- Σ9(221) grain boundary in Rh with F for its roomy atom and Cl for its tight atom: PET-MAD (a learned potential) ΔE_seg per defect -1.86 eV, grain boundary energy -1.62 J/m², GB expansion e_GB 1.53 Å
- Rh Σ11(113) GB with P and H co-segregated to interstitial sites 1 and 2 respectively: r2SCAN (on a learned potential's structure, coarse mesh) ΔE_seg per defect -0.49 eV, grain boundary energy -0.809 J/m²